{"formula": "rutile titania", "case": "ruthenium-for-titanium substitution, charge +1, spin 3/2, about D2h symmetry, nucleus: Ru with 6 O at 1.92 to 1.96 Å, part of the defect and with the most spin", "xc": "DD-PBE0 on HSE06 geometries", "remark": "not checked against measurements", "quadrupole coupling eQVzz/h of ¹⁰¹Ru [MHz]": -24.9}
{"formula": "wurtzite aluminum nitride", "case": "ruthenium-for-aluminum substitution, charge -1, spin 1, about C3v symmetry, nucleus: Ru with 4 N at 2.11 to 2.13 Å, part of the defect and with the most spin", "xc": "PBEsol on HSE06 geometries", "remark": "not checked against measurements; the ground state is unsure", "quadrupole coupling eQVzz/h of ¹⁰¹Ru [MHz]": 164}
{"formula": "tetragonal strontium titanium oxide", "case": "ruthenium-for-titanium substitution, charge +2, spin 1, about C1 symmetry, nucleus: Ru with 6 O at 1.86 to 1.97 Å, part of the defect and with the most spin", "xc": "PBEsol on HSE06 geometries", "remark": "not checked against measurements; some of the distortion may be the host's own", "quadrupole coupling eQVzz/h of ¹⁰¹Ru [MHz]": -69.8}